| Compound | Symmetry | Case | Functional | Remark | Result |
|---|---|---|---|---|---|
| InGaZnO4 | P2/m | Li on Zn's site next to N on O's site, Ga and Zn ordered in rows, charge +3, spin 1/2, on the O site with 2 Ga and 2 Zn at a mean 1.99 Å, about C1 symmetry | hybrid DFT (HSE06) | - | spin population summed over all Ga atoms 0.01 electrons; spin population summed over all In atoms 0.01 electrons; spin population summed over all Li atoms 0.03 electrons; spin population summed over all N atoms 0.62 electrons; spin population summed over all O atoms 0.33 electrons; spin population summed over all Zn atoms 0.00 electrons |
| methylated a-SiO2 slab modeling SiOCH, bearing 2.8 Si-CH3 groups and 1.4 OH groups per nm² | - | inhibitor layer of (tert-butyl)(dimethylamino)dimethylsilane (bound by SiMe2(tBu)(NMe2) + H* → SiC6H15* + C2H7N), 1.45 nm² supercell | ωB97M-V//r2SCAN+rVV10 | r2SCAN+rVV10 missed its lab check on layers' densities and losses; one more molecule would fit; one patch of a glass that a learned potential made; the slab may have a lower form | coverage-dependent reaction energy per added molecule (0 to 0.7 molecules per nm²) -1.14 eV; coverage-dependent reaction energy per added molecule (0.7 to 1.4 molecules per nm²) -0.43 eV |
| bare Ru(0001) | - | reaction [C4H9S]* + Ru(dmpd)2 → dmpd* + [C4H9S]Ru(dmpd) (Ru(dmpd)2 = bis(2,4-dimethylpentadienyl)ruthenium) at a full inhibitor layer of butanethiol (bound by BuSH → C4H9S* + ½ H2; 5.7 per nm²), less one molecule per cell,, 1.57 nm² cell, gas at 10 Pa | transition-state theory on r2SCAN+rVV10 | not checked against measurements; from a constrained structure, not a true saddle; with estimated vibrations | lg(A/s⁻¹) for the forward reaction of the adsorbed reactant, T = 250 °C 12.3; log10 of the rate constant from the adsorbed state in s⁻¹ at 250 °C -45.4 |
| baddeleyite-type HfO2 | - | C–C defect pair (CO–CO), charge state -2, at two O sites coordinated by 4 Hf at 2.14–2.25 Å and 3 Hf at 2.04–2.14 Å, respectively | DFT (r2SCAN) | such values missed their lab check | O 1s XPS binding energy shift from the pristine host (initial-state approximation, one atom 2.6 Å away from the defect center) -0.71 eV; O 1s XPS binding energy shift from the pristine host (initial-state approximation, one atom 2.8 Å away from the defect center) -0.56 eV; initial-state E_B(defective) − E_B(pristine) for O 1s, averaged over 2 atoms 3.0 Å from the defect center -0.44 eV; O 1s XPS binding energy shift from the pristine host (initial-state approximation, one atom 3.2 Å away from the defect center) -0.24 eV; O 1s XPS binding energy shift from the pristine host (initial-state approximation, one atom 3.3 Å away from the defect center) -0.31 eV; initial-state ΔE_B(O 1s), defective minus perfect crystal, for a single atom 3.4 Å from the defect centre (lower signed value of 2 site types there) -0.41 eV |